Computed values

HISS run on fluorine interstitial close to the amorphous HfO2/amorphous InGaZn4O7 interface, site in a-InGaZn4O7 at 0.4 Å from interface no. 2, coordinated by 2 Hf in the +1 state and by 1 Hf in the -1 state (remark: one site in one model; shallow levels aren't counted; includes a wider rearrangement of the stack; the defect moves or rebonds away from this site; its depth differs with its charge) finished: thermodynamically stable charge state with EF at the valence band maximum of amorphous InGaZn4O7 = 1 e, stable charge q with the Fermi energy at the amorphous InGaZn4O7 conduction-band edge = -1 e
r2SCAN run on Sn replacing Zn near the interface of an amorphous Al2O3 layer on amorphous InGaZn4O7, a-Al2O3 side, 0.3 Å from interface 2, site with 3 O nearest neighbors (remark: one site in one model; shallow levels aren't counted) finished: thermodynamically stable charge state with EF at the valence band maximum of amorphous InGaZn4O7 = 2 e, stable charge q with the Fermi energy at the amorphous InGaZn4O7 conduction-band edge = 0.00 e